the Σ3 (110)/(114)[1-10] asymmetric tilt grain boundary in diamond-cubic Si | DFT-r2SCAN (remark: not checked against measurements; may depend on the cell's size) | grain boundary energy: 0.455 J/m2 | grain boundary excess volume per unit area: 0.05 angstrom
the Σ11 (113)[1-10] symmetric tilt grain boundary in fcc Ir | DFT-r2SCAN (remark: this method missed its lab check) | grain boundary energy: 0.604 J/m2 | grain boundary excess volume per unit area: 0.13 angstrom
(11-25) TB in WC-type TaN | DFT-PBEsol (remark: not checked against measurements) | grain boundary energy: 3.006 J/m2
the Σ9 (7 7 10)/(-1 -1 14)[1-10] asymmetric tilt grain boundary in bcc W | DFT-PBEsol (remark: the same calculation in r2SCAN missed its lab check) | grain boundary energy: 2.794 J/m2